transition-state theory on r2SCAN+rVV10 predicts that the etch step (*N)HfF3 + HF(g) + H2O(g) → *NH + HfF4(g) + H2O(g) (HF breaking the last Hf-N back bond, with H2O as the proton's relay; once the site has reacted with 2 HF; Hf in place of the reacting Si atom; the site also has a dative bond to *NH2) on β-Si3N4(0001) with surface group densities of 6.0 nm⁻² for NH2 and 6.0 nm⁻² for NH (lateral cell size: 1.50 nm²) (remark: this method missed its lab check on barriers; a higher saddle may lie on the way; the products lie above the transition state) has a log base 10 of the per-second reaction rate constant of the adsorbed species at 25 °C of -5.6, a log base 10 of the per-second reaction rate constant of the adsorbed species at 250 °C of 2.0 and a log base 10 of the per-second reaction rate constant of the adsorbed species at 600 °C of 5.9.
LAK ΔSCF on r2SCAN geometries gives a Ga atom (with a share of the trapped electrons; neighbours O at 1.89, 1.89 and 1.95 Å; nearest metal Ga at 2.64 Å; 1.67 Å from the defect) at an O vacancy (charge 0; the missing O was bonded to 3 Ga; nearest metals Ga at 1.6 Å, Ga at 1.7 Å, Ga at 2.4 Å, Zn at 3.0 Å and Zn at 3.4 Å) in amorphous Ga-Zn oxide (Ga:Zn = 1:1) (remark: not checked against measurements; a learned potential made the glass) a Ga 2p core-level shift (CLS) from the mean Ga binding energy in the pristine film of -0.22 eV.
HSE06 at r2SCAN's lattice predicts that the N–Mo complex (N_O–Mo_In) in bixbyite In2O3 (Ia-3) (charge +1, C1 symmetry, local vibrational mode: the 2nd highest of 2, in a phonon gap) (remark: its lab check passed, but had no case like this; may lie within the host's longitudinal optical band) has an ω_harm of 271 cm^-1.
PBEsol on HSE06 geometries gives the S–Ca complex (S_N–Ca_Al) in AlN (charge +1, spin 1/2, about Cs symmetry, nucleus: S with 3 Al at 2.18 to 2.19 Å and 1 Ca at 2.47 Å, part of the defect, 3.52 Å from the atom with the most spin) a ³³S NQCC of 7.33 MHz and a spin-up minus spin-down electron count in the atom's Voronoi cell of 0.002 electrons.